ZnInF6 (R-3), -1.2% uniaxial strain along [0001] | PBEsol | calculated band gap E_g 0.00 eV